Within GW (G0W0 from PBE), rutile germanium dioxide in P4₂/mnm (+1% uniaxial deformation along [100]) is found to have a computed smallest direct gap of 3.605 eV. As measured, unstrained GeO2 (rutile, P42/mnm) has a band gap of 4.68 eV.